Calculated properties

| Compound | Symmetry | Case | Theory | Remark | Result |
|---|---|---|---|---|---|
| trigonal Y3PdAg2 | P-3m1 | (11-20) surface plane, film thickness 5.0 Å | DFT-HSE06 | doubtful | density of states N(E) averaged over approximately EF ± 0.2 eV 0.807 states/eV per atom |
| tetragonal BaZn2AlGe | I4mm | (100) surface plane, film thickness 13.3 Å | BLYP | - | density of states N(E) averaged over approximately EF ± 0.2 eV 0.391 states/eV per atom |
| rhombohedral Mg2LaAu4Zn | R-3m | (11-20) surface plane, film thickness 11.3 Å | DFT-PBEsol | doubtful | density of states N(E) averaged over approximately EF ± 0.2 eV 0.573 states/eV per atom |
| tetragonal LaY4Al5 | P4/mmm | (110) surface plane, film thickness 10.2 Å | DFT-r2SCAN | - | density of states N(E) averaged over approximately EF ± 0.2 eV 0.499 states/eV per atom |
| Nb8Ni | I4/mmm | - | DFT-HSE06 | - | density of states N(E) averaged over approximately EF ± 0.2 eV 0.731 states/eV per atom |
| FeIrB | - | (100) film, about 8 Å thick (on the ordered crystal's own axes) | DFT-r2SCAN | - | density of states N(E) averaged over approximately EF ± 0.2 eV 0.503 states/eV per atom; degree of spin polarisation around EF -28.91 %; maximum local spin moment 3.136 μB |
| MoCr | - | (010) film, about 11 Å thick ({110} on the underlying cubic axes) | DFT-PBEsol | - | density of states N(E) averaged over approximately EF ± 0.2 eV 0.953 states/eV per atom |
| hexagonal IrZn2Ge | P63/mmc | (0001) surface plane, film thickness 12.3 Å | LDA+SOC | - | density of states N(E) averaged over approximately EF ± 0.2 eV 0.219 states/eV per atom |
| BaCuGa3 | I4mm | - | DFT (LDA) | - | density of states N(E) averaged over approximately EF ± 0.2 eV 0.420 states/eV per atom |
| Y2FeGa6 | - | film with its surfaces parallel to the (111) planes, approximately 15 Å thick, indexed in the ordered unit cell, with Al on the outermost Ga sites | DFT-HSE06 | - | density of states N(E) averaged over approximately EF ± 0.2 eV 0.218 states/eV per atom; degree of spin polarisation around EF 4.46 %; maximum local spin moment 2.716 μB |
| monoclinic Y2Al3Si2 | C2/m | (001) surface plane, film thickness 6.4 Å | DFT-HSE06 | - | density of states N(E) averaged over approximately EF ± 0.2 eV 0.226 states/eV per atom |
| cubic La2NiGa6 | Fm-3m | - | DFT-r2SCAN | - | density of states N(E) averaged over approximately EF ± 0.2 eV 0.302 states/eV per atom |